First-principles data

formula, space group, case, theory, result
CdAs2O6, P-31m, (0001) surface, DFT-r2SCAN, surface energy σ 1.0 J m-2
YCo3Ni2, "P6/mmm, no. 191", (10-10) slab, DFT-r2SCAN, E_ads of H2O (r2SCAN) -0.86 eV; E_ads of NH3 (r2SCAN) -0.91 eV; E_ads(H2O) − E_ads(NH3) (r2SCAN) 0.058 eV
BaSiN2, Cmce, neutral Si vacancy, DFT-r2SCAN, vacancy-induced change in total magnetic moment 0.00 Bohr magnetons
FeCoSi2, "P2_1, no. 4", (10-2) slab, DFT-r2SCAN, electron work function 4.7 eV